First-principles data

1. hexagonal indium(III) nitride, indium-site zinc, q = -1, n_def = 1 × 10²⁰ cm⁻³, no scattering by free carriers: PBEsol (partly with r2SCAN force constants) + T-matrix and Boltzmann transport (remark: the same calculation in r2SCAN missed its lab check on dopants that give free carriers; the defect's scattering is probably a little low; the host's gap nearly or wholly closes in this functional) mean phonon relaxation rate due to defect scattering at 0.5 THz 0.0061 ns⁻¹, mean phonon relaxation rate due to defect scattering at 1 THz 0.11 ns⁻¹, mean phonon relaxation rate due to defect scattering at 1.5 THz 0.60 ns⁻¹, mean phonon relaxation rate due to defect scattering at 2 THz 2.2 ns⁻¹, mean phonon relaxation rate due to defect scattering at 3 THz 24 ns⁻¹, mean phonon relaxation rate due to defect scattering at 4 THz 20 ns⁻¹
2. charge-compensated Nb-doped polar orthorhombic ZrO2 (Pca2_1) with Nb on 12.5% and vacancies on 3.12% of the cation sites, stress-free, single Zr27Nb4O64 special quasirandom structure, collective polarization reversal through the nonpolar tetragonal intermediate: r2SCAN+rVV10 (remark: the tetragonal structure is distorted) mean anion displacement between the two polarization states, relative to the cations 0.583 Å, path-averaged dynamical charge of the anion -1.97 e
3. the reaction CH2CCH* → CHCCH* + H* on Rh(211): rev-vdW-DF2 (remark: not checked against measurements) ΔE_rxn (species adsorbed separately) -0.14 eV
4. (001)-oriented TiO2/SnO2 superlattice in the rutile structure, 3 and 3 cation planes in turn, stress-free, space group Amm2, the ideal rutile cell's axes a ≤ b, single domain at 0 K and fixed strain: LDA (remark: the same calculation in r2SCAN+rVV10 missed its lab check; the cell is polar, so this may be a frozen ferroelectric's response; undoped rutile TiO2 comes out much too soft) mean out-of-plane relative permittivity over a field sweep of ±1 MV cm⁻¹ 24.5, field-induced out-of-plane polarization at 1 MV/cm 2.08 μC/cm², energy stored per unit volume at 1 MV/cm along the layer normal 1.04 J/cm³
5. elementary step Mo(CH2CHCHCH2)3* + O* → Mo(CH2CHCHCH2)2* + CH2CHCH(CH2)O* on Mo(110): optB88-vdW//rev-vdW-DF2 (remark: this method puts whole depositions too far uphill) ΔE_rxn (species adsorbed separately) 0.94 eV
6. amorphous SiO2 with 4.1 OH/nm², band of the C-C stretch of CH bonded to two C (mixed with the bend of CH bonded to two C; the highest in wavenumber of 4 such; 2 modes per cell) at the reacting site after the step O-H* + SiPh(OMe)3 → O-SiPh(OMe)2* + MeOH, slab model with a cell area of 1.5 nm²: PBEsol (remark: one small patch, and a learned potential made the glass; the product may have lower forms) average length of the bonds undergoing the stretching vibration 1.396 Å
7. acid hydrolysis of the Si–O bond in the SiO2 cluster model SiF3-OSiF3 by aqueous H3O⁺, 3 additional explicit H₂O, etchant at 1 mol L⁻¹, associative reaction path: ωB97M-V/SMD//B3LYP-D4 (remark: this method missed its lab check; probably too high, as the hydronium must stay beside the bond) relative electronic energy of the pre-reactive complex (separated reactants set to zero) -28.2 kJ/mol, electronic energy of formation of the first intermediate (adduct) from the isolated reactants -39.2 kJ/mol, electronic energy of the second transition state (hydrogen transfer) with respect to the isolated reactants -18.4 kJ/mol, ΔE_elec of INT2 (adduct) vs. separated reactants -34.3 kJ/mol, relative electronic energy of TS3 (Si–O scission with H transfer, separated reactants = 0) 1.8 kJ/mol, electronic energy of the product complex relative to the isolated reactants -20.0 kJ/mol
8. gaseous HfH3Cl, name: chlorotrihydridohafnium: binary-encounter-Bethe (BEB) theory on Hartree-Fock orbitals with an ωB97M-V threshold (remark: not checked against measurements; Hartree-Fock's electronic state may differ from DFT's) electron-impact ionisation rate coefficient for Maxwellian electrons at kT = 2 eV 2e-16 m³/s, electron-impact ionisation rate coefficient for Maxwellian electrons at kT = 3 eV 1.9e-15 m³/s, electron-impact ionisation rate coefficient for Maxwellian electrons at kT = 5 eV 1.3e-14 m³/s, electron-impact ionisation rate coefficient for Maxwellian electrons at kT = 10 eV 6.8e-14 m³/s
9. an adlayer of atomic Co on Co(0001), 0.85 nm² cell: optB88-vdW//rev-vdW-DF2 (remark: not checked against measurements) adsorbate formation energy averaged over the layer, 1.2 nm⁻², taking Co(s) as the zero of energy for Co 0.98 eV, adsorbate formation energy averaged over the layer, 18.8 nm⁻², taking Co(s) as the zero of energy for Co 0.02 eV
10. diamond cubic Si [Fd-3m], vacancy of Si next to interstitial Li, net spin 2 μB at charge +1 and 3 μB at charge 0: DD-r2SCAN (remark: the spin is unsure; from an extrapolated curve; such barriers missed their lab check, and real ones can be far lower) classical hole-capture energy barrier from the crossing of the configuration-coordinate curves, initial charge 0 0.00 eV
11. m-zirconium oxide, vacant oxygen site paired with oxygen-site nitrogen, charge 0, spin 1/2, on the O site with 4 Zr at a mean 2.21 Å and the O site with 3 Zr at a mean 2.09 Å, about C1 symmetry, nucleus: Zr with 6 O at 2.04 to 2.27 Å, with the most spin: HSE06 local spin population from Voronoi analysis 0.297 electrons, atomic s spin population ρ_s (PAW sphere) 0.027 electrons, site-projected net spin of p character (PAW sphere) 0.007 electrons, integrated d spin density inside the atomic PAW sphere 0.111 electrons, f-projected spin magnetization within the atom's PAW sphere 0.001 electrons
12. Sn(NMe2)4 adsorbed on TiN(111), with a full layer of O in the places of the next N, and H on one O in three, not dissociated, surface concentration 1.08E14 cm-2: rev-vdW-DF2 (remark: not checked against measurements; an idealized termination; at best metastable, as a reacted form is lower in r2SCAN+rVV10) E_slab+ads − E_slab − E_ads,free -0.71 eV
13. splitting of chemisorbed Ir(CH2CCH2) into a iridium adatom and adsorbed CH2CCH2 on Ir(211): optB88-vdW//rev-vdW-DF2 (remark: this method puts whole depositions too far uphill) ΔE_rxn (species adsorbed separately) 0.09 eV
14. rutile cell of 16 TiO2 formula units with 2 Ti replaced with Al and 1 O atom removed, lowest-energy ordering sampled, (101) thin film, 50% of the misfit with MoO2 accommodated elastically, P1 structure, undistorted rutile axes: r2SCAN+rVV10 (remark: this method missed its lab check; the rutile cell can't hold a distortion that may lower it; for one orientation of the dopants; the cell is polar, so this may be a frozen ferroelectric's response; r2SCAN+rVV10 missed a lab check of how strain shifts anatase's soft mode; undoped rutile TiO2 comes out much too soft) frequency of the a-polarised soft phonon 77 cm⁻¹, soft phonon frequency for polarization along b 77 cm⁻¹, wavenumber of the soft transverse optical phonon polarised along c 77 cm⁻¹, ratio of the soft-mode dielectric strength to the ionic permittivity along a 0.20, proportion of the ionic dielectric response along b arising from the soft phonon 0.30, Δε_soft/ε_ion along c 0.54
15. 4H-SiC(0001), with one H on each top Si atom, after adsorbing 24.4 O per nm², reaction O(g) → O(surface), 0.98 nm² cell: rev-vdW-DF2//r2SCAN+rVV10 (remark: r2SCAN+rVV10 missed its lab check on metals; a rebuilt layer, which a real surface needn't reach; on the hexagonally stacked one of this polytype's two terraces) coverage-averaged reaction energy, 0 → this coverage -6.66 eV
16. elementary step AlH(CH3)2I(ads) + Cu(ads) → AlH(CH3)I(ads) + Cu(CH3)(ads) on θ-CuAl2(001) with Al termination: optB88-vdW//rev-vdW-DF2 (remark: this method puts whole depositions too far uphill; the surface itself rearranges) ΔE_rxn (species adsorbed separately) 0.09 eV